DFT results

When MnFe₄PdNi₂ (Pmmm) is calculated with PBEsol+DMFT, the largest lasting moment of a d shell in the paramagnet is 3.158 μB and the largest instantaneous moment of a d shell is 3.428 μB.

When cinnabar-type HgSe (P3221) (+1.2% shear strain between [11-20] and [1-100]) is calculated with r²SCAN+rVV10, the electron effective mass is 0.62 electron masses. In the lab, unstrained HgSe (zinc blende, F-43m) shows an electron mass of 0.03 m_e.

We ran PET-OMat-S (machine-learned potential) on V₁₁Co (Immm) (+1.2% uniaxial strain parallel to [001]) and found that its energy relative to the unstrained cell is 0.268 meV/atom and its uniaxial stress, positive in tension is 0.572 GPa.

We ran r2SCAN meta-GGA on CaMg₂CdTe₃Se (P1) (remark: doubtful) and found that its hole mass (harmonic mean over directions) is 0.575 m_e.

We ran HISS on Hg3Zn2S2Te3 (Imm2) and found that its calculated smallest direct gap is 0.852 eV.

When ScInTe₃ (Cmc2₁) is calculated with r²SCANh, the calculated smallest direct gap is 1.330 eV.

We ran PBEsol+DMFT on Mn4Fe3Pt (Fmmm) (on the lattice of Mn4Fe3Ni) and found that its largest lasting moment of a d shell in the paramagnet is 1.964 μB and its largest instantaneous moment of a d shell is 2.668 μB.

When Ir₄Al₅ (P1̄) is calculated with MACE-MPA-0 (machine-learned potential), the formation energy is -0.62 eV per atom.